Q: What does r2SCAN shifted to the HSE06 gap give for LiTaIrGa (F-43m)?
A: The n∞ is 4.10, the clamped-ion dielectric permittivity ε(∞) is 16.8, the optical constant n at 589 nm is 5.45, the optical absorption edge at 1 μm⁻¹ (direct transitions only) is 2.09 eV, the calculated absorption edge offset above Eg is 0.64 eV and the optical absorption edge at 10 μm⁻¹ (direct transitions only) is 2.30 eV.

Q: What does r2SCAN shifted to the HSE06 gap give for Ti2Rh2BiSb (No. 6)?
A: The n∞ is 4.11, the clamped-ion dielectric permittivity ε(∞) is 16.9, the optical constant n at 589 nm is 5.82, the birefringence in the long-wavelength limit is 0.008, the refractive-index anisotropy at 589 nm is 0.046 and the optical absorption edge at 1 μm⁻¹ (direct transitions only) is 1.97 eV.

Q: What does r2SCAN+rVV10 shifted to the HSE06 gap give for KCmGeS4 (No. 4)?
A: The n∞ is 2.24, the clamped-ion dielectric permittivity ε(∞) is 5.02, the optical constant n at 589 nm is 2.34, the birefringence in the long-wavelength limit is 0.106, the refractive-index anisotropy at 589 nm is 0.131 and the Abbe no. is 17.

Task: estimate the r2SCAN shifted to the HSE06 gap result for CsBaRhH6 (F-43m).
Answer: n∞ 1.90, clamped-ion dielectric permittivity ε(∞) 3.61, optical constant n at 589 nm 1.96, Abbe no. 23, optical absorption edge at 1 μm⁻¹ (direct transitions only) 4.03 eV and calculated absorption edge offset above Eg 0.00 eV

Q: What does r2SCAN+rVV10 shifted to the HSE06 gap give for CsSmTiS4 (No. 11)?
A: The n∞ is 2.27, the clamped-ion dielectric permittivity ε(∞) is 5.15, the optical constant n at 589 nm is 2.41, the birefringence in the long-wavelength limit is 0.103, the refractive-index anisotropy at 589 nm is 0.140 and the Abbe no. is 11.

Experimentally, MgTiO3 (R-3) has a refractive index of 2.19 (geikielite (hexagonal), mean index).
Q: What does r2SCAN shifted to the HSE06 gap give for geikielite (MgTiO3) (No. 148)?
A: The n∞ is 2.05, the clamped-ion dielectric permittivity ε(∞) is 4.21, the optical constant n at 589 nm is 2.10, the birefringence in the long-wavelength limit is 0.167, the refractive-index anisotropy at 589 nm is 0.185 and the Abbe no. is 30.

Task: estimate the r2SCAN shifted to the HSE06 gap result for TcOF3 (No. 19).
Answer: n∞ 2.95, clamped-ion dielectric permittivity ε(∞) 8.72, birefringence in the long-wavelength limit 1.494, refractive-index anisotropy at 589 nm 0.337, optical absorption edge at 1 μm⁻¹ (direct transitions only) 1.56 eV and calculated absorption edge offset above Eg 0.03 eV

Task: estimate the r2SCAN shifted to the HSE06 gap result for SrAl2As2 (No. 194).
Answer: n∞ 3.10, clamped-ion dielectric permittivity ε(∞) 9.64, optical constant n at 589 nm 3.69, birefringence in the long-wavelength limit 0.068, refractive-index anisotropy at 589 nm 0.299 and optical absorption edge at 1 μm⁻¹ (direct transitions only) 1.66 eV

Q: What does r2SCAN shifted to the HSE06 gap give for LiPuO2 (P21/c)?
A: The n∞ is 2.11, the clamped-ion dielectric permittivity ε(∞) is 4.47, the optical constant n at 589 nm is 2.30, the birefringence in the long-wavelength limit is 0.091, the refractive-index anisotropy at 589 nm is 0.131 and the optical absorption edge at 1 μm⁻¹ (direct transitions only) is 2.49 eV.

Task: estimate the r2SCAN+rVV10 shifted to the HSE06 gap result for Ba3CeTh2P6 (No. 12).
Answer: n∞ 3.46, clamped-ion dielectric permittivity ε(∞) 11.9, optical constant n at 589 nm 2.95, birefringence in the long-wavelength limit 0.252, refractive-index anisotropy at 589 nm 0.046 and optical absorption edge at 1 μm⁻¹ (direct transitions only) 1.06 eV

Q: What does r2SCAN+rVV10 shifted to the HSE06 gap give for Cs2U3S8 (No. 12)?
A: The n∞ is 3.00, the clamped-ion dielectric permittivity ε(∞) is 9.03, the optical constant n at 589 nm is 2.66, the birefringence in the long-wavelength limit is 1.942, the refractive-index anisotropy at 589 nm is 0.525 and the optical absorption edge at 1 μm⁻¹ (direct transitions only) is 0.52 eV.

Q: What does r2SCAN shifted to the HSE06 gap give for Ac2CdOsO8 (No. 2)?
A: The n∞ is 2.72, the clamped-ion dielectric permittivity ε(∞) is 7.42, the optical constant n at 589 nm is 3.63, the birefringence in the long-wavelength limit is 0.232, the refractive-index anisotropy at 589 nm is 0.860 and the optical absorption edge at 1 μm⁻¹ (direct transitions only) is 1.93 eV.

Q: What does r2SCAN shifted to the HSE06 gap give for Ca2Zn(BO3)2 (C2/m)?
A: The n∞ is 1.76, the clamped-ion dielectric permittivity ε(∞) is 3.08, the optical constant n at 589 nm is 1.77, the birefringence in the long-wavelength limit is 0.061, the refractive-index anisotropy at 589 nm is 0.063 and the Abbe no. is 62.

Q: What does r2SCAN+rVV10 shifted to the HSE06 gap give for C17H13AgClN3O4S (No. 2)?
A: The n∞ is 1.86, the clamped-ion dielectric permittivity ε(∞) is 3.47, the optical constant n at 589 nm is 1.93, the birefringence in the long-wavelength limit is 0.310, the refractive-index anisotropy at 589 nm is 0.358 and the Abbe no. is 15.

Task: estimate the r2SCAN+rVV10 shifted to the HSE06 gap result for CuCrO4 (Imma).
Answer: n∞ 2.25, clamped-ion dielectric permittivity ε(∞) 5.06, optical constant n at 589 nm 2.35, birefringence in the long-wavelength limit 0.170, refractive-index anisotropy at 589 nm 0.208 and Abbe no. 17

Task: estimate the r2SCAN+rVV10 shifted to the HSE06 gap result for KScSn2Br8 (P2/m).
Answer: n∞ 2.10, clamped-ion dielectric permittivity ε(∞) 4.41, optical constant n at 589 nm 2.23, birefringence in the long-wavelength limit 0.052, refractive-index anisotropy at 589 nm 0.089 and Abbe no. 11

Q: What does r2SCAN+rVV10 shifted to the HSE06 gap give for C6H3Br3N2 (No. 29)?
A: The n∞ is 1.81, the clamped-ion dielectric permittivity ε(∞) is 3.29, the optical constant n at 589 nm is 1.85, the birefringence in the long-wavelength limit is 0.159, the refractive-index anisotropy at 589 nm is 0.171 and the Abbe no. is 32.

Q: What does r2SCAN shifted to the HSE06 gap give for Mg2PdF8 (No. 12)?
A: The n∞ is 1.63, the clamped-ion dielectric permittivity ε(∞) is 2.67, the optical constant n at 589 nm is 1.67, the birefringence in the long-wavelength limit is 0.076, the refractive-index anisotropy at 589 nm is 0.082 and the Abbe no. is 29.

Task: estimate the r2SCAN+rVV10 shifted to the HSE06 gap result for Hg3GeSe2F6 (No. 164).
Answer: n∞ 2.11, clamped-ion dielectric permittivity ε(∞) 4.43, optical constant n at 589 nm 2.20, birefringence in the long-wavelength limit 0.153, refractive-index anisotropy at 589 nm 0.177 and Abbe no. 16

Q: What does r2SCAN shifted to the HSE06 gap give for Ba3SrTi4O12 (No. 107)?
A: The n∞ is 2.23, the clamped-ion dielectric permittivity ε(∞) is 4.96, the optical constant n at 589 nm is 2.31, the birefringence in the long-wavelength limit is 0.044, the refractive-index anisotropy at 589 nm is 0.064 and the Abbe no. is 20.

Task: estimate the r2SCAN shifted to the HSE06 gap result for Ba2EuAlO5 (No. 4).
Answer: n∞ 1.83, clamped-ion dielectric permittivity ε(∞) 3.35, optical constant n at 589 nm 1.87, birefringence in the long-wavelength limit 0.126, refractive-index anisotropy at 589 nm 0.165 and Abbe no. 26

In the lab, Cs3SrCu2(SCN)7 (phase not stated) shows a refractive index of 1.8535 (at 589 nm, in the basal plane).
Task: estimate the r2SCAN shifted to the HSE06 gap result for Cs3SrCu2(SCN)7 (I-42m).
Answer: n∞ 1.85, clamped-ion dielectric permittivity ε(∞) 3.42, optical constant n at 589 nm 1.90, birefringence in the long-wavelength limit 0.158, refractive-index anisotropy at 589 nm 0.177 and Abbe no. 24

Task: estimate the r2SCAN+U+rVV10 shifted to the HSE06 gap result for Ag2CoCl4 (No. 121).
Answer: n∞ 1.86, clamped-ion dielectric permittivity ε(∞) 3.47, optical constant n at 589 nm 1.90, birefringence in the long-wavelength limit 0.104, refractive-index anisotropy at 589 nm 0.115 and Abbe no. 27

Task: estimate the r2SCAN shifted to the HSE06 gap result for BaSiN2 (No. 62).
Answer: n∞ 2.28, clamped-ion dielectric permittivity ε(∞) 5.18, optical constant n at 589 nm 2.37, birefringence in the long-wavelength limit 0.019, refractive-index anisotropy at 589 nm 0.017 and Abbe no. 19

Q: What does r2SCAN+rVV10 shifted to the HSE06 gap give for RbHgSbCl6 (No. 149)?
A: The n∞ is 1.89, the clamped-ion dielectric permittivity ε(∞) is 3.57, the optical constant n at 589 nm is 1.95, the birefringence in the long-wavelength limit is 0.026, the refractive-index anisotropy at 589 nm is 0.032 and the Abbe no. is 18.

Task: estimate the r2SCAN+rVV10 shifted to the HSE06 gap result for AgOCN (No. 11).
Answer: n∞ 1.89, clamped-ion dielectric permittivity ε(∞) 3.57, optical constant n at 589 nm 1.93, birefringence in the long-wavelength limit 0.449, refractive-index anisotropy at 589 nm 0.473 and Abbe no. 34

Task: estimate the r2SCAN+rVV10 shifted to the HSE06 gap result for C29H33BNO2P (No. 1).
Answer: n∞ 1.74, clamped-ion dielectric permittivity ε(∞) 3.04, optical constant n at 589 nm 1.78, birefringence in the long-wavelength limit 0.124, refractive-index anisotropy at 589 nm 0.138 and Abbe no. 25

Q: What does r2SCAN+rVV10 shifted to the HSE06 gap give for Pd(NH3)2(NO2)2 (No. 2)?
A: The n∞ is 1.81, the clamped-ion dielectric permittivity ε(∞) is 3.29, the optical constant n at 589 nm is 1.86, the birefringence in the long-wavelength limit is 0.350, the refractive-index anisotropy at 589 nm is 0.398 and the Abbe no. is 21.

Q: What does r2SCAN+rVV10 shifted to the HSE06 gap give for WOCl4 (No. 79)?
A: The n∞ is 2.22, the clamped-ion dielectric permittivity ε(∞) is 4.93, the optical constant n at 589 nm is 2.42, the birefringence in the long-wavelength limit is 0.284, the refractive-index anisotropy at 589 nm is 0.436 and the Abbe no. is 6.3.

Q: What does r2SCAN shifted to the HSE06 gap give for K2GdF5 (Pnma)?
A: The n∞ is 1.44, the clamped-ion dielectric permittivity ε(∞) is 2.09, the optical constant n at 589 nm is 1.45, the birefringence in the long-wavelength limit is 0.002, the refractive-index anisotropy at 589 nm is 0.002 and the Abbe no. is 120.

Task: estimate the r2SCAN+rVV10 shifted to the HSE06 gap result for C7H4CdN4O3 (P21/c).
Answer: n∞ 1.82, clamped-ion dielectric permittivity ε(∞) 3.30, optical constant n at 589 nm 1.87, birefringence in the long-wavelength limit 0.387, refractive-index anisotropy at 589 nm 0.437 and Abbe no. 23

Q: What does r2SCAN+rVV10 shifted to the HSE06 gap give for BiGaO3 (No. 148)?
A: The n∞ is 2.11, the clamped-ion dielectric permittivity ε(∞) is 4.46, the optical constant n at 589 nm is 2.18, the birefringence in the long-wavelength limit is 0.100, the refractive-index anisotropy at 589 nm is 0.109 and the Abbe no. is 21.